Calculated properties

α-quartz SiO2 (P3221), Mg on Si's site next to N on O's site, charge +1, spin 1, about C1 symmetry, nucleus: O with 1 N at 1.25 Å and 1 Si at 1.83 Å, 1.25 Å from the atom with the most spin; r2SCAN on HSE06 geometries; quadrupole coupling eQVzz/h of ¹⁷O -10.9 MHz; net spin on the atom (in its Voronoi cell) 0.473 electrons
gaseous Ti(vinyl)4, name: tetravinyltitanium; binary-encounter-Bethe (BEB) theory on Hartree-Fock orbitals with an ωB97M-V threshold (remark: not checked against measurements; Hartree-Fock's electronic state may differ from DFT's); peak total electron-impact ionization cross section 23.1 Å²; electron energy at the peak of the ionization cross section 72 eV